{"compound": "TiGe₂O₆", "space_group": "C2, monoclinic", "method": "PBEsol", "remark": "doubtful", "mean distance to the nearest neighbour [Å]": 1.754, "mean distance from Ge to its 4 nearest neighbours [Å]": 1.753}
{"compound": "Ge₂N₂O(010) slab", "space_group": "Cmc2₁, orthorhombic", "system": "8.8 Å thick", "method": "PBE", "mean distance to the nearest neighbour [Å]": 1.786, "distance between the film's outermost nuclei [Å]": 7.381, "shortest distance between two atoms [Å]": 1.733}
{"compound": "sodium aluminum germanide NaAlGe", "space_group": "P4/nmm, tetragonal", "system": "(100)-oriented surface, 12.4 Å thick", "method": "r²SCAN", "mean distance to the nearest neighbour [Å]": 2.731, "distance between the film's outermost nuclei [Å]": 10.40, "shortest distance between two atoms [Å]": 2.466}
{"compound": "indium(III) fluoride(11-20) slab", "space_group": "R-3c, rhombohedral", "system": "8.1 Å thick", "method": "PBEsol", "mean distance to the nearest neighbour [Å]": 2.023, "distance between the film's outermost nuclei [Å]": 8.268, "shortest distance between two atoms [Å]": 1.928}
{"compound": "double perovskite Ba₂LiOsO₆(110) slab", "system": "5.7 Å thick", "method": "PBEsol", "mean distance to the nearest neighbour [Å]": 2.029, "distance between the film's outermost nuclei [Å]": 5.127, "shortest distance between two atoms [Å]": 1.789}
{"compound": "indium scandium oxide InScO₃", "space_group": "R3c, rhombohedral", "system": "(11-20)-oriented surface, 8.2 Å thick", "method": "PBE", "mean distance to the nearest neighbour [Å]": 2.058, "distance between the film's outermost nuclei [Å]": 7.403, "shortest distance between two atoms [Å]": 1.916}
{"compound": "manganese phosphide", "system": "(100) surface slab, thickness ≈ 10 Å, As substituted for the outermost P", "method": "PBEsol", "mean distance to the nearest neighbour [Å]": 2.279, "height between the outermost atoms [Å]": 10.14, "distance from a replaced site to the nearest atom of the rest of the film [Å]": 2.409}
{"compound": "titanium zinc silicide Ti₂ZnSi", "space_group": "Pmmm, orthorhombic", "system": "(110)-oriented surface, 6.8 Å thick", "method": "PBE", "mean distance to the nearest neighbour [Å]": 2.701, "distance between the film's outermost nuclei [Å]": 4.755, "shortest distance between two atoms [Å]": 2.656}
{"compound": "NbGaC2", "space_group": "P-3m1", "system": "(11-20) surface, 8.8 Å film", "method": "PBEsol", "mean distance to the nearest neighbour [Å]": 2.013, "distance between the film's outermost nuclei [Å]": 7.150, "shortest distance between two atoms [Å]": 1.965}
{"compound": "AlBNP(11-20) slab", "space_group": "P3m1, trigonal", "system": "6.3 Å thick", "method": "r²SCAN", "mean distance to the nearest neighbour [Å]": 1.692, "distance between the film's outermost nuclei [Å]": 5.281, "shortest distance between two atoms [Å]": 1.410}
{"compound": "intermetallic MnFe₂Ni₃(001) slab", "space_group": "P2/m, monoclinic", "system": "6.1 Å thick", "method": "PBEsol", "mean distance to the nearest neighbour [Å]": 2.440, "distance between the film's outermost nuclei [Å]": 4.152, "shortest distance between two atoms [Å]": 2.418}
{"compound": "cuprous chloride", "system": "(110) surface slab, thickness ≈ 9 Å, F substituted for the outermost Cl", "method": "PBEsol", "mean distance to the nearest neighbour [Å]": 2.098, "height between the outermost atoms [Å]": 6.161, "distance from a replaced site to the nearest atom of the rest of the film [Å]": 1.926}